First-principles data

am-SiO2 with a surface concentration of 4.1 Si-CH3 moieties per nm², Si atom (in a molecule with no bond to the surface; bonded to 4 O) of intact adsorbed Si(OEt)4, surface coverage 0.69 nm⁻² / HSE06 ΔSCF on r2SCAN+rVV10 geometries (remark: not checked against measurements; one small patch, and a learned potential made the glass) / core-level Si 2p3/2 binding-energy shift (relative to Si bonded to 4 O in gaseous Si(OEt)4): -0.62 eV